Simulation summary

crystal & symmetry & system & method & remark & result \\
\hline
Rh$_2$CaB$_2$ & #70 & - & GGA-PBEsol & - & density of electronic states g(E) within roughly 0.2 eV on either side of the Fermi level 0.191 states/eV per atom \\
Al$_2$PtRhLa & #129 & - & vdW-DF3-opt1 & - & density of electronic states g(E) within roughly 0.2 eV on either side of the Fermi level 0.565 states/eV per atom \\
Ga$_2$Gd(11$\bar{2}$0) surface & #191 & 6.3 Å thick film & HSE & - & density of electronic states g(E) within roughly 0.2 eV on either side of the Fermi level 0.602 states/eV per atom; spin polarisation in the vicinity of the Fermi level 20.51 %; largest local magnetic moment (spin contribution) 7.260 μ_B \\
Au6Ag5In & - & (001) film, about 12 Å thick ({110} on the underlying tetragonal axes), with Pd for the outermost Au & r²SCAN & - & density of electronic states g(E) within roughly 0.2 eV on either side of the Fermi level 0.292 states/eV per atom \\
Ga$_2$Ag$_3$Sr(110) surface & #12 & 12.4 Å thick film & HSE12s & - & density of electronic states g(E) within roughly 0.2 eV on either side of the Fermi level 0.430 states/eV per atom \\
Ti$_2$CoS$_4$ & #12 & - & HSE & - & density of electronic states g(E) within roughly 0.2 eV on either side of the Fermi level 0.464 states/eV per atom \\
Ir$_4$Mg(110) surface & #87 & 12.9 Å thick film & r²SCAN & - & density of electronic states g(E) within roughly 0.2 eV on either side of the Fermi level 0.767 states/eV per atom \\
SnTa$_8$(110) surface & #139 & 6.9 Å thick film & r2SCAN+SOC & - & density of electronic states g(E) within roughly 0.2 eV on either side of the Fermi level 1.351 states/eV per atom \\
TiAu4 & I4/m & (101) surface, 10.1 Å film & GGA-PBEsol & - & density of electronic states g(E) within roughly 0.2 eV on either side of the Fermi level 0.604 states/eV per atom \\
Cu$_4$Mg$_2$Ca(100) surface & #139 & 16.4 Å thick film & r2SCAN+rVV10 & - & density of electronic states g(E) within roughly 0.2 eV on either side of the Fermi level 0.372 states/eV per atom \\
Sc$_6$CN$_2$(100) surface & #12 & 13.7 Å thick film & HSEsol & - & density of electronic states g(E) within roughly 0.2 eV on either side of the Fermi level 0.498 states/eV per atom \\
CoIr$_3$(100) surface & #139 & 5.6 Å thick film & r²SCAN & doubtful & density of electronic states g(E) within roughly 0.2 eV on either side of the Fermi level 1.050 states/eV per atom \\
Mo$_4$VTa$_5$ & #123 & - & GGA-PBEsol & - & density of electronic states g(E) within roughly 0.2 eV on either side of the Fermi level 0.863 states/eV per atom \\
AlIrTa & #189 & - & DFT-LDA & - & density of electronic states g(E) within roughly 0.2 eV on either side of the Fermi level 0.394 states/eV per atom \\
SnVTi(001) surface & #139 & 14.3 Å thick film & r²SCAN & - & density of electronic states g(E) within roughly 0.2 eV on either side of the Fermi level 0.626 states/eV per atom \\
AlPdZr$_2$ & - & (110)-oriented film, roughly 11 Å in thickness, outermost Al sites occupied by In & HISS & - & density of electronic states g(E) within roughly 0.2 eV on either side of the Fermi level 0.447 states/eV per atom \\
Rh8Ni & I4/mmm & - & r²SCAN & - & density of electronic states g(E) within roughly 0.2 eV on either side of the Fermi level 1.513 states/eV per atom \\
NiPd$_2$Sb$_6$ & #162 & - & r2SCAN+rVV10 & - & density of electronic states g(E) within roughly 0.2 eV on either side of the Fermi level 0.363 states/eV per atom \\
IrV$_3$(110) surface & #225 & 4.2 Å thick film & GAM & - & density of electronic states g(E) within roughly 0.2 eV on either side of the Fermi level 1.146 states/eV per atom \\
Fe$_2$MoB$_4$ & #71 & - & GGA-PBEsol & - & density of electronic states g(E) within roughly 0.2 eV on either side of the Fermi level 0.537 states/eV per atom; spin polarisation in the vicinity of the Fermi level -62.85 %; largest local magnetic moment (spin contribution) 0.724 μ_B \\
Cu$_2$ScMg(10$\bar{1}$0) surface & #194 & 7.6 Å thick film & MS-B86bl & - & density of electronic states g(E) within roughly 0.2 eV on either side of the Fermi level 0.688 states/eV per atom \\
NbTa$_2$(100) surface & #139 & 8.2 Å thick film & HSE & - & density of electronic states g(E) within roughly 0.2 eV on either side of the Fermi level 0.628 states/eV per atom \\
AuCaSr$_2$(010) surface & #62 & 10.3 Å thick film & HSE & - & density of electronic states g(E) within roughly 0.2 eV on either side of the Fermi level 0.750 states/eV per atom \\
Nb$_4$TiC$_4$(001) surface & #87 & 8.9 Å thick film & r²SCAN & doubtful & density of electronic states g(E) within roughly 0.2 eV on either side of the Fermi level 0.330 states/eV per atom \\
half-Heusler PdMgSb(110) surface & #216 & 11.1 Å thick film & r2SCAN+SOC & - & density of electronic states g(E) within roughly 0.2 eV on either side of the Fermi level 0.373 states/eV per atom \\
MoZr$_3$C$_2$N$_2$(010) surface & #8 & 8.0 Å thick film & GGA-PBEsol & - & density of electronic states g(E) within roughly 0.2 eV on either side of the Fermi level 0.435 states/eV per atom \\
Ca8PtIn2 & C2/m & (001) surface, 13.5 Å film & r²SCAN & - & density of electronic states g(E) within roughly 0.2 eV on either side of the Fermi level 0.947 states/eV per atom \\
Ca5Zn4Ge & - & (110) film, about 10 Å thick (on the ordered crystal's own axes), with Li for the outermost Ca & r²SCAN & - & density of electronic states g(E) within roughly 0.2 eV on either side of the Fermi level 0.431 states/eV per atom \\
BiAg$_5$Mg$_4$(110) surface & #123 & 9.5 Å thick film & HSE & - & density of electronic states g(E) within roughly 0.2 eV on either side of the Fermi level 0.280 states/eV per atom \\
LaPdZnGa2 & I-4m2 & (100) surface, 6.5 Å film & r²SCAN & - & density of electronic states g(E) within roughly 0.2 eV on either side of the Fermi level 0.640 states/eV per atom \\
Pd$_6$Ca$_2$As$_3$(10$\bar{1}$0) surface & #189 & 6.3 Å thick film & rev-vdW-DF2 & - & density of electronic states g(E) within roughly 0.2 eV on either side of the Fermi level 0.703 states/eV per atom \\
ZrPd2Cu & Pmmn & (100) surface, 9.1 Å film & HISS+SOC & - & density of electronic states g(E) within roughly 0.2 eV on either side of the Fermi level 0.424 states/eV per atom \\